Simulation summary

r2SCAN, for the best-conducting or the mean polarisation predicts that Bi2Te3-type In2Te3 (space group R-3m, #166) (remark: above a zero of ε1 at 0.56 eV that is too damped to count) has a lowest plasmon resonance energy (max-conductivity or avg. polarization) of 14.79 eV.
r2SCAN, for the best-conducting or the mean polarisation predicts that Ba2GaBi2P2 (space group Cccm, #66) has a lowest plasmon resonance energy (max-conductivity or avg. polarization) of 2.25 eV.
r2SCAN+rVV10, for the best-conducting or the mean polarisation predicts that Bi7Te (space group P-3m1, #164) has a lowest plasmon resonance energy (max-conductivity or avg. polarization) of 14.13 eV.
r2SCAN, for the best-conducting or the mean polarisation predicts that WGe2 (space group I4/mmm, #139) (remark: above a zero of ε1 at 0.60 eV that is too damped to count) has a lowest plasmon resonance energy (max-conductivity or avg. polarization) of 20.43 eV.
r2SCAN+rVV10, for the best-conducting or the mean polarisation predicts that Th2As3S (space group Pmma) (remark: above a zero of ε1 at 1.82 eV that is too damped to count) has a lowest plasmon resonance energy (max-conductivity or avg. polarization) of 17.02 eV.
r2SCAN, for the best-conducting or the mean polarisation predicts that ZnHf2S4 (space group P-4m2, #115) (remark: above a zero of ε1 at 1.80 eV that is too damped to count) has a lowest plasmon resonance energy (max-conductivity or avg. polarization) of 19.80 eV.
r2SCAN, for the best-conducting or the mean polarisation predicts that CsCu3SeS2 (space group P4_2/mmc, #131) has a lowest plasmon resonance energy (max-conductivity or avg. polarization) of 1.95 eV.
r2SCAN, for the best-conducting or the mean polarisation gives CuSe2 (space group Pnnm) (remark: above a zero of ε1 at 1.43 eV that is too damped to count) a lowest plasmon resonance energy (max-conductivity or avg. polarization) of 19.43 eV.
r2SCAN+rVV10, for the best-conducting or the mean polarisation gives Ba5Zr2Ti2WN10 (space group P4, #75) (wavelength: 1550, thickness: 10) (remark: above a zero of ε1 at 0.99 eV that is too damped to count) a lowest plasmon resonance energy (max-conductivity or avg. polarization) of 12.02 eV.
r2SCAN, for the best-conducting or the mean polarisation predicts that MgNiSn (space group F-43m, #216) (remark: above a zero of ε1 at 2.86 eV that is too damped to count) has a lowest plasmon resonance energy (max-conductivity or avg. polarization) of 14.39 eV.
r2SCAN, for the best-conducting or the mean polarisation predicts that alpha-W (remark: above a zero of ε1 at 1.46 eV that is too damped to count) has a lowest plasmon resonance energy (max-conductivity or avg. polarization) of 16.21 eV.
r2SCAN, for the best-conducting or the mean polarisation predicts that TiRuGe (space group P-62m, #189) (remark: above a zero of ε1 at 1.19 eV that is too damped to count) has a lowest plasmon resonance energy (max-conductivity or avg. polarization) of 20.66 eV.
r2SCAN, for the best-conducting or the mean polarisation gives LuS2 (space group P4/nmm) a lowest plasmon resonance energy (max-conductivity or avg. polarization) of 2.59 eV.
r2SCAN, for the best-conducting or the mean polarisation gives B2 VMn (remark: above a zero of ε1 at 1.04 eV that is too damped to count) a lowest plasmon resonance energy (max-conductivity or avg. polarization) of 12.65 eV.
r2SCAN, for the best-conducting or the mean polarisation gives AlSi7C8 (space group F-43m, #216) a lowest plasmon resonance energy (max-conductivity or avg. polarization) of 1.43 eV.
r2SCAN, for the best-conducting or the mean polarisation gives RbBa3O2 (space group Pmmn, #59) a lowest plasmon resonance energy (max-conductivity or avg. polarization) of 2.51 eV.
r2SCAN, for the best-conducting or the mean polarisation predicts that Ca3LaTa4C2N6 (space group R-3m, #166) (remark: above a zero of ε1 at 1.45 eV that is too damped to count) has a lowest plasmon resonance energy (max-conductivity or avg. polarization) of 14.47 eV.
r2SCAN+rVV10, for the best-conducting or the mean polarisation predicts that Pr4InTe3 (space group Pm-3m, #221) (remark: above a zero of ε1 at 1.73 eV that is too damped to count) has a lowest plasmon resonance energy (max-conductivity or avg. polarization) of 13.98 eV.
r2SCAN, for the best-conducting or the mean polarisation gives Ti7Si4N13 (space group R-3m, #166) a lowest plasmon resonance energy (max-conductivity or avg. polarization) of 1.78 eV.
PBEsol, for the best-conducting or the mean polarisation gives Sc4Si7 (space group P-6m2) (wavelength: 633, thickness: 10) (remark: above a zero of ε1 at 3.09 eV that is too damped to count) a lowest plasmon resonance energy (max-conductivity or avg. polarization) of 16.61 eV.
r2SCAN, for the best-conducting or the mean polarisation predicts that Co3Ga4 (space group Im-3m) (remark: above a zero of ε1 at 2.54 eV that is too damped to count) has a lowest plasmon resonance energy (max-conductivity or avg. polarization) of 16.72 eV.
r2SCAN, for the best-conducting or the mean polarisation predicts that Ca4DyO5 (space group I4/m) has a lowest plasmon resonance energy (max-conductivity or avg. polarization) of 2.04 eV.
r2SCAN, for the best-conducting or the mean polarisation gives Ba2Mg17 (space group R-3m, #166) a lowest plasmon resonance energy (max-conductivity or avg. polarization) of 10.02 eV.
r2SCAN, for the best-conducting or the mean polarisation predicts that Na4Li8Sn3Bi (space group Pm-3m, #221) has a lowest plasmon resonance energy (max-conductivity or avg. polarization) of 1.77 eV.